## rock salt Ga0.75Sc0.25N with Lu on 8.33% of the cation sites, stress-free, one quasi-random Ga32Sc12Lu4N48 cell
r²SCAN+rVV10 results
CN_eff(N): 5.8
average length of bonds to N: 2.161 Å

## beta-gallium sesquioxide, W interstitial
HSE06 results
remark: a lower state may be missing; spin-orbit coupling matters here, and is left out; less sure for a partly filled d or f shell; the host's gap may be too narrow; this method missed its lab check
(+5/+4) defect level above the top of the valence band: 2.22 eV
(+5/+4) defect level below the bottom of the conduction band: 2.01 eV
(+4/+3) defect level above the top of the valence band: 2.99 eV
(+4/+3) defect level below the bottom of the conduction band: 1.23 eV
(+3/+2) defect level above the top of the valence band: 3.48 eV
(+3/+2) defect level below the bottom of the conduction band: 0.75 eV